Computed values

We ran PBEsol on RbK2InCl4 in P2/m, no. 10 and found that its electron band mass is 0.65 m₀.
When TaW2MoN4 in Amm2, no. 38 is calculated with PET-MAD-S 1.6 (machine-learned potential), the mean atomic volume is 10 Å3/atom.
When NbMoSi in Fmmm, no. 69 is calculated with HSE06, the calculated band-gap energy is 0.0 eV.
When RbHS in P21/m, no. 11 ((010)-plane biaxial strain: -0.75%) is calculated with r²SCAN+D3(BJ)-ATM (remark: without LO-TO splitting), the top zone-centre optical mode is 2660 cm^-1.
When Ag6In in C2/m, no. 12 (fixed Ag6Al cell) is calculated with r²SCAN+SOC, the density of states within about 0.2 eV of the Fermi energy is 0.262 states/eV per atom.
We ran HSE06 on Cs5AgCl4 in I4/mmm, no. 139 (uniaxial [001] strain of -1.6%) and found that its strain averaged over the two transverse directions is 0.229 %.
When Sr2SiO4 in P21/m, no. 11 is calculated with r²SCAN+rVV10, the electron band mass is 0.46 m₀.
When Zn2Hg4Se3S3 in P1 is calculated with PET-OMAD-S (machine-learned potential), the formation enthalpy is -0.4 eV atom⁻¹.